Ca$_2$AsI(10$\bar{1}$4) [R$\bar{3}$m]/InSb(110) [F$\bar{4}$3m] interface
functional: r²SCAN+rVV10 with HSE06 band edges
valence band offset E$_v$(Ca$_2$AsI) − E$_v$(InSb): -0.656 eV
conduction band offset E$_c$(Ca$_2$AsI) − E$_c$(InSb): 1.36 eV

La$_2$O$_3$(0001) [P$\bar{3}$m1]/MoSe$_2$(0001) [P6$_3$/mmc] interface
functional: r²SCAN+rVV10 with HSE06 band edges
valence band offset E$_v$(La$_2$O$_3$) − E$_v$(MoSe$_2$): -1.32 eV
conduction band offset E$_c$(La$_2$O$_3$) − E$_c$(MoSe$_2$): 2.55 eV

P2/c MgWO4(010) on P41212 SiO2(100)
functional: r²SCAN+rVV10 with HSE06 band edges
valence band offset E$_v$(MgWO$_4$) − E$_v$(SiO$_2$): -0.328 eV
conduction band offset E$_c$(MgWO$_4$) − E$_c$(SiO$_2$): -3.07 eV

MgRh$_2$O$_4$(100) [Fd$\bar{3}$m]/ZnGa$_2$O$_4$(100) [Fd$\bar{3}$m] interface
functional: r²SCAN+rVV10 with HSE06 band edges
valence band offset E$_v$(MgRh$_2$O$_4$) − E$_v$(ZnGa$_2$O$_4$): 1.79 eV
conduction band offset E$_c$(MgRh$_2$O$_4$) − E$_c$(ZnGa$_2$O$_4$): 0.488 eV

NaTmS$_2$(10$\bar{1}$1) [R$\bar{3}$m]/BaSi$_2$O$_5$(100) [Pnma] interface, coincidence cell 2
functional: r²SCAN+rVV10 with HSE06 band edges
remark: 4f levels left out
valence band offset E$_v$(NaTmS$_2$) − E$_v$(BaSi$_2$O$_5$): 1.59 eV
conduction band offset E$_c$(NaTmS$_2$) − E$_c$(BaSi$_2$O$_5$): -1.93 eV

Y$_2$O$_3$(110) [Ia$\bar{3}$]/Si(110) [Fd$\bar{3}$m] interface
functional: r²SCAN+rVV10 with HSE06 band edges
valence band offset E$_v$(Y$_2$O$_3$) − E$_v$(Si): -3.89 eV
conduction band offset E$_c$(Y$_2$O$_3$) − E$_c$(Si): 0.676 eV
expt.: the interface of Si with Y2O3: valence band offset 1.6 eV (Si's edge is the higher, film, XPS), conduction band offset 3.3 eV (in size, film, XPS)

FeAs$_2$(101) [Pnnm]/AlInP$_2$(100) [P$\bar{4}$m2] [zincblende (110)] interface
functional: r²SCAN+rVV10 with HSE06 band edges
valence band offset E$_v$(FeAs$_2$) − E$_v$(AlInP$_2$): 0.298 eV
conduction band offset E$_c$(FeAs$_2$) − E$_c$(AlInP$_2$): -0.565 eV

MgS(100) [Fm$\bar{3}$m]/MgAl$_2$O$_4$(100) [Fd$\bar{3}$m] interface
functional: r²SCAN+rVV10 with HSE06 band edges
valence band offset E$_v$(MgS) − E$_v$(MgAl$_2$O$_4$): 2.50 eV
conduction band offset E$_c$(MgS) − E$_c$(MgAl$_2$O$_4$): -0.940 eV

Mg$_3$BN$_3$(10$\bar{1}$0) [P6$_3$/mmc]/MoO$_3$(100) [Pnma] interface
functional: r²SCAN+rVV10 with HSE06 band edges
valence band offset E$_v$(Mg$_3$BN$_3$) − E$_v$(MoO$_3$): 2.35 eV
conduction band offset E$_c$(Mg$_3$BN$_3$) − E$_c$(MoO$_3$): 1.73 eV

La$_2$O$_3$(0001) [P$\bar{3}$m1]/AlN(10$\bar{1}$0) [P6$_3$mc] interface, coincidence cell 2
functional: r²SCAN+rVV10 with HSE06 band edges
valence band offset E$_v$(La$_2$O$_3$) − E$_v$(AlN): -0.502 eV
conduction band offset E$_c$(La$_2$O$_3$) − E$_c$(AlN): -0.872 eV

RbAlF$_4$(100) [P4/mbm]/MoTe$_2$(0001) [P6$_3$/mmc] interface
functional: r²SCAN+rVV10 with HSE06 band edges
valence band offset E$_v$(RbAlF$_4$) − E$_v$(MoTe$_2$): -4.93 eV
conduction band offset E$_c$(RbAlF$_4$) − E$_c$(MoTe$_2$): 3.52 eV

Fm-3m MgO(100) on Fdd2 Sr3As4(010)
functional: r²SCAN+rVV10 with HSE06 band edges
valence band offset E$_v$(MgO) − E$_v$(Sr$_3$As$_4$): -2.85 eV
conduction band offset E$_c$(MgO) − E$_c$(Sr$_3$As$_4$): 2.71 eV

ScNbO$_4$(010) [P2/c]/Ge$_4$As$_2$Te$_7$(0001) [R$\bar{3}$m] interface
functional: r²SCAN+rVV10 with HSE06 band edges
valence band offset E$_v$(ScNbO$_4$) − E$_v$(Ge$_4$As$_2$Te$_7$): -3.57 eV
conduction band offset E$_c$(ScNbO$_4$) − E$_c$(Ge$_4$As$_2$Te$_7$): 1.40 eV

PdS$_2$(001) [Pbca]/BaTiO$_3$(110) [P4mm] interface, coincidence cell 2
functional: r²SCAN+rVV10 with HSE06 band edges
valence band offset E$_v$(PdS$_2$) − E$_v$(BaTiO$_3$): 2.60 eV
conduction band offset E$_c$(PdS$_2$) − E$_c$(BaTiO$_3$): 0.218 eV

AgCoO$_2$(0001) [P6$_3$/mmc]/Ta$_3$N$_5$(001) [Cmcm] interface, coincidence cell 2
functional: r²SCAN+rVV10 with HSE06 band edges
valence band offset E$_v$(AgCoO$_2$) − E$_v$(Ta$_3$N$_5$): -0.154 eV
conduction band offset E$_c$(AgCoO$_2$) − E$_c$(Ta$_3$N$_5$): 0.406 eV

YI$_3$(0001) [R$\bar{3}$]/HfSe$_2$(0001) [P$\bar{3}$m1] interface
functional: r²SCAN+rVV10 with HSE06 band edges
valence band offset E$_v$(YI$_3$) − E$_v$(HfSe$_2$): -0.881 eV
conduction band offset E$_c$(YI$_3$) − E$_c$(HfSe$_2$): 1.50 eV

Mg$_2$Si(111) [Fm$\bar{3}$m]/CuAlS$_2$(110) [I$\bar{4}$2d] interface
functional: r²SCAN+rVV10 with HSE06 band edges
valence band offset E$_v$(Mg$_2$Si) − E$_v$(CuAlS$_2$): 1.10 eV
conduction band offset E$_c$(Mg$_2$Si) − E$_c$(CuAlS$_2$): -1.50 eV

Rb$_2$TeCl$_6$(100) [Fm$\bar{3}$m]/HfZrO$_4$(001) [P2$_1$] [ferroelectric hafnia (100)] interface
functional: r²SCAN+rVV10 with HSE06 band edges
valence band offset E$_v$(Rb$_2$TeCl$_6$) − E$_v$(HfZrO$_4$): 0.840 eV
conduction band offset E$_c$(Rb$_2$TeCl$_6$) − E$_c$(HfZrO$_4$): -1.80 eV

GdAlO$_3$(110) [Pnma]/InSe(0001) [R3m] interface
functional: r²SCAN+rVV10 with HSE06 band edges
remark: 4f levels left out
valence band offset E$_v$(GdAlO$_3$) − E$_v$(InSe): -1.85 eV
conduction band offset E$_c$(GdAlO$_3$) − E$_c$(InSe): 3.86 eV

BaS(100) [Fm$\bar{3}$m]/MgTi$_2$O$_5$(110) [Cmcm] interface
functional: r²SCAN+rVV10 with HSE06 band edges
valence band offset E$_v$(BaS) − E$_v$(MgTi$_2$O$_5$): 1.93 eV
conduction band offset E$_c$(BaS) − E$_c$(MgTi$_2$O$_5$): 0.549 eV

InSiTe$_3$(0001) [P$\bar{3}$1m]/TiS$_2$(0001) [P$\bar{3}$m1] interface
functional: r²SCAN+rVV10 with HSE06 band edges
valence band offset E$_v$(InSiTe$_3$) − E$_v$(TiS$_2$): 0.0329 eV
conduction band offset E$_c$(InSiTe$_3$) − E$_c$(TiS$_2$): 0.292 eV

ScF$_3$(110) [Pm$\bar{3}$m]/K$_3$As(10$\bar{1}$0) [P6$_3$/mmc] interface
functional: r²SCAN+rVV10 with HSE06 band edges
valence band offset E$_v$(ScF$_3$) − E$_v$(K$_3$As): -7.29 eV
conduction band offset E$_c$(ScF$_3$) − E$_c$(K$_3$As): 0.769 eV

CsF(100) [Fm$\bar{3}$m]/Ba$_2$CaWO$_6$(110) [I4/m] interface
functional: r²SCAN+rVV10 with HSE06 band edges
valence band offset E$_v$(CsF) − E$_v$(Ba$_2$CaWO$_6$): -1.79 eV
conduction band offset E$_c$(CsF) − E$_c$(Ba$_2$CaWO$_6$): 1.31 eV

MgF$_2$(101) [P4$_2$/mnm]/SrMnO$_3$(111) [Pm$\bar{3}$m] interface, coincidence cell 2
functional: r²SCAN+rVV10 with HSE06 band edges
valence band offset E$_v$(MgF$_2$) − E$_v$(SrMnO$_3$): -3.40 eV
conduction band offset E$_c$(MgF$_2$) − E$_c$(SrMnO$_3$): 4.28 eV